First-principles data

Within r²SCAN+U+rVV10, Ag6NiCl12 (R-3, no. 148) is found to have a mean Bader charge (Ag) of 0.78 e, a mean Bader charge (Ni) of 1.18 e and a mean Bader charge (Cl) of -0.49 e.

Within DFT (r2SCAN), Ca2Pt3In5 (Cmc2_1, no. 36) is found to have a mean Bader charge (Ca) of 1.40 e, a mean Bader charge (Pt) of -1.51 e and a mean Bader charge (In) of 0.34 e.

C20H36Cl2CuN12O8 (P-1, no. 2) was studied in r²SCAN+rVV10, where its mean Bader charge (Cu) equals 1.07 e, its mean Bader charge (C) equals 0.44 e, its mean Bader charge (O) equals -1.06 e, its mean Bader charge (N) equals -1.09 e, its mean Bader charge (H) equals 0.14 e and its mean Bader charge (Cl) equals 3.30 e.

Mg2Ag3Ga8 (C2/m, no. 12) was studied in DFT (r2SCAN), where its mean Bader charge (Mg) equals 1.53 e, its mean Bader charge (Ag) equals -0.27 e and its mean Bader charge (Ga) equals -0.28 e.

Ti2V4Al3N3 (C2/c, no. 15) was studied in DFT (r2SCAN), where its mean Bader charge (Ti) equals 1.40 e, its mean Bader charge (V) equals 0.92 e, its mean Bader charge (Al) equals -0.42 e and its mean Bader charge (N) equals -1.75 e.

Within r²SCAN+rVV10, C30H37NO6 (P1) is found to have a mean Bader charge (C) of 0.22 e, a mean Bader charge (H) of 0.04 e, a mean Bader charge (O) of -1.18 e and a mean Bader charge (N) of -1.00 e.

Within DFT (r2SCAN), Mn3Fe (Amm2) is found to have a mean Bader charge (Mn) of 0.07 e and a mean Bader charge (Fe) of -0.20 e.

ScPdAgAl (F-43m, no. 216) was studied in DFT (r2SCAN), where its mean Bader charge (Sc) equals 1.60 e, its mean Bader charge (Pd) equals -1.52 e, its mean Bader charge (Ag) equals -1.02 e and its mean Bader charge (Al) equals 0.94 e.